Simulation summary

r²SCAN+rVV10 run on P4/mmm NbRu(111) on R-3m SrCN2(01-12) finished: interface dipole Δ = 1.64 eV
r²SCAN+rVV10 run on Hf(0001) grown on trigonal SiO2(10-10) finished: interface dipole Δ = 0.90 eV
r²SCAN+rVV10 run on InN(0001)A grown on YSF(0001) finished: interface dipole Δ = -0.95 eV
r²SCAN+rVV10 run on AlAsO4(01-12) grown on InNbO4(010) finished: interface dipole Δ = 1.19 eV
r²SCAN+rVV10 run on CoSi(111) grown on SrTa4O11(11-20) finished: interface dipole Δ = 1.22 eV
r²SCAN+rVV10 run on TeO2(101) grown on Ba2ZnN2(001) finished: interface dipole Δ = 3.17 eV
r²SCAN+rVV10 run on I-42d ZnSnSb2(100) on F-43m InSb(100), fit 2 finished: interface dipole Δ = -0.11 eV
r²SCAN+rVV10 run on 1L-SnS/1L-PbBi2Te4 (remark: unreliable, as it has next to no gap) finished: interface dipole Δ = -0.099 eV
r²SCAN+rVV10 run on TaIr3(100) grown on Cu3TaS4(100) finished: interface dipole Δ = -0.05 eV
r²SCAN+rVV10 run on Cmcm HfSi2(010) on P63mc AlN(11-20) finished: interface dipole Δ = 1.11 eV
r²SCAN+rVV10 run on GeS(100) grown on MgB4(100) finished: interface dipole Δ = 0.92 eV
r²SCAN+rVV10 run on AuSn(10-11) grown on MnO(100) finished: interface dipole Δ = 0.80 eV